DFT results

Task: estimate the DFT-r2SCAN result for KTiON in P4/nmm.
Answer: bulk modulus K 87 GPa

Task: estimate the r²SCAN+U result for Na2FeAlO4 in I-4.
Answer: bulk modulus K 77 GPa

Q: What does DFT-r2SCAN give for BiBO3 in P21/c?
A: The bulk modulus K is 69 GPa.

Task: estimate the DFT-r2SCAN result for TiTaAl<sub>2</sub> in No. 123.
Answer: bulk modulus K 145 GPa

Q: What does r²SCAN+D4 give for KLa3NiPtTe3 in R-3m?
A: The bulk modulus K is 47 GPa.

Task: estimate the DFT-r2SCAN result for Ti<sub>2</sub>PS<sub>2</sub> in No. 166.
Answer: bulk modulus K 42 GPa

Q: What does DFT-r2SCAN give for Pb<sub>7</sub>Hf<sub>3</sub>O<sub>20</sub> in No. 13?
A: The bulk modulus K is 145 GPa.

Task: estimate the r²SCAN+rVV10 result for CuInTe2 in P212121.
Answer: bulk modulus K 31 GPa
In the lab, CuInTe2 (chalcopyrite, I-42d) shows a bulk modulus of 45.4 GPa.

Q: What does DFT-r2SCAN give for ThCu4Zn in F-43m?
A: The bulk modulus K is 124 GPa.

Q: What does DFT-r2SCAN give for ZnGa<sub>2</sub>SnP<sub>4</sub> in No. 82?
A: The bulk modulus K is 81 GPa.

Task: estimate the r²SCAN+U result for CuTaO3 in R-3c.
Answer: bulk modulus K 225 GPa

Q: What does r²SCAN+rVV10 give for AgRhTe4 in Cmcm?
A: The bulk modulus K is 52 GPa.